According to DFT (r2SCAN), a (001)-oriented surface of yttrium oxyorthogermanate (Y₂GeO₅) (C2/c, no. 15) (top layer Y, then O) has an E_surf of 1.31 J/m^2. According to DFT (r2SCAN), CaLaTi2O6 (Pmn21) has a cell volume per atom of 11.8 Å³/atom.